According to r2SCAN ΔSCF, a Ga atom (neighbours O at 1.82, 1.93 and 1.94 Å; H at 1.54 Å; nearest metal Zn at 3.09 Å; 1.54 Å from the defect) at an O vacancy holding one H (charge +1; as H on metal; the missing O was bonded to 2 Ga and 1 Zn; nearest metals Ga at 1.8 Å, Ga at 2.7 Å, Zn at 3.0 Å, Zn at 3.5 Å and Ga at 3.6 Å) in amorphous Ga-Zn oxide (Ga:Zn = 1:1) (remark: not checked against measurements; a learned potential made the glass; without the cell's charged background, about 0.2 eV higher per unit of positive charge) has a core-electron binding energy shift ΔCEBE of Ga 2p from the Ga mean in the defect-free film of 0.43 eV.
At the HSE06 ΔSCF on r2SCAN geometries level, a Ga atom (neighbours O at 1.84, 1.86 and 1.89 Å; H at 1.58 Å; nearest metal Ga at 2.77 Å; 1.58 Å from the defect) at an O vacancy with one H 2.4 Å away (charge -1; as H on metal; the missing O was bonded to 2 Ga and 1 Zn; the metals nearest to the vacant site are Ga at 1.5 Å, Zn at 1.7 Å, Ga at 2.1 Å, Ga at 2.6 Å and Ga at 2.9 Å) in amorphous ternary oxide containing gallium and zinc in a mole ratio of 5 to 1 (remark: not checked against measurements; a learned potential made the glass; metals trap two of the electrons; without the cell's charged background, about 0.2 eV higher per unit of positive charge) shows a core-electron binding energy shift ΔCEBE of Ga 2p from the Ga mean in the defect-free film of -0.58 eV.